{"compound": "SrHg2Al2", "space_group": "I4/mmm", "method": "r2SCAN", "share of sunlight that a flat surface absorbs [%]": 39, "plasmonic quality −ε1/ε2 at 555 nm": 0.24, "reflectance at 555 nm [%]": 61, "transmittance of daylight through a film 10 nm thick [%]": 17, "contrast of the reflectance between polarisations at 555 nm [points]": 7, "ratio of the second-greatest to the greatest of the three principal plasma energies": 1}